Computed values

In$_2$Ga$_2$NAs$_3$ (space group Cm)
functional: optB86b-vdW
remark: doubtful: it includes the strain energy of another functional's geometry
energy of mixing from Ga4NAs3 and In4NAs3 in the Cm structure: -18.41 meV/atom